PBE+D3(BJ) predicts that a sheet of MgPb3I8 in P2/m (2 layers) has an average electron effective mass of 0.28 m_0.
DFT (PBEsol) gives Sr2TiSnO6 in Fm-3m (remark: doubtful) an average electron effective mass of 2.93 m_0.
r²SCAN+D4 predicts that a sheet of Cu2SO4 in Fddd (2 layers) has an average electron effective mass of 0.79 m_0.
GLLB-SC predicts that Cd4P6ICl in C2 has an average electron effective mass of 0.34 m_0.
optB88-vdW gives a sheet of WS2 in P63/mmc (1 layer) an average electron effective mass of 0.32 m_0.
DFT-LDA gives Cd₂Hg₃PbS₃Se₃ in P31m an average electron effective mass of 0.06 m_0.
DFT (PBEsol) gives InO₄ScZn in R3m an average electron effective mass of 0.26 m_0.
DFT-LDA gives SbAsI6 in R3 (remark: doubtful) an average electron effective mass of 0.45 m_0.
DFT-LDA predicts that a free-standing 2D crystal of MoSSe in Pm (layer number N = 1) (remark: doubtful) has an average electron effective mass of 0.60 m_0.
PBE+D3(BJ) predicts that a free-standing 2D crystal of IPZr in P3m1 (2 ML) has an average electron effective mass of 0.57 m_0.
rev-vdW-DF2 gives a sheet of MgGeSi2O6 in R3 (2 layers) (remark: doubtful) an average electron effective mass of 1.20 m_0.
r²SCAN+D3(BJ) gives a free-standing 2D crystal of SSeW in P3̄m1 (4 ML) an average electron effective mass of 0.56 m_0.